formula  symmetry  case  method  result
MgCdTe2  P3m1  at 2 GPa  PBEsol  harmonic mean of the directional hole effective masses 0.307 mₑ
ScAlO3  R3c  +2% uniaxial strain along [1-100]  r²SCAN  harmonic mean of the directional hole effective masses 1.078 mₑ; strain-induced change in total energy 3.633 meV per atom; longitudinal stress in uniaxial tension (+) or compression (−) 5.883 GPa
W₃MoS₂Se₆  P3m1  [112̄0] axis strained by +2.4%, remaining dimensions unchanged  GFN1-xTB (tight binding)  harmonic mean of the directional hole effective masses 0.752 mₑ; strain-induced change in total energy 5.415 meV per atom; longitudinal stress in uniaxial tension (+) or compression (−) 3.791 GPa
WMo3S8  Pmm2  -  rev-vdW-DF2  harmonic mean of the directional hole effective masses 0.745 mₑ
SnSi₄Ge₅  I4̄m2  -  PBE  harmonic mean of the directional hole effective masses 0.100 mₑ
lead zirconate titanate 50/50  P4/mmm  pressure: 9 GPa  r²SCAN  harmonic mean of the directional hole effective masses 0.444 mₑ
Ga₄TeSe₂S  P3m1  ε_[112̄0] = -0.5%, uniaxial  PBE+D3(BJ)  harmonic mean of the directional hole effective masses 0.257 mₑ; strain-induced change in total energy 0.192 meV per atom; longitudinal stress in uniaxial tension (+) or compression (−) -0.411 GPa
Cd₃STe₂  Cm  -  r²SCAN  harmonic mean of the directional hole effective masses 0.229 mₑ